crystal  method  total magnetic moment per atom [μB/atom]
cubic double perovskite LaNaCs2Br6  DFT-r2SCAN  0.00